We ran BLYP on Nb₄MnFe₃ [Im3̄m] (remark: doubtful: it includes the strain energy of another functional's geometry) and found that its excess enthalpy over a mechanical mixture of Pm3̄m NbMn and Pm3̄m NbFe is 6.317 meV/atom.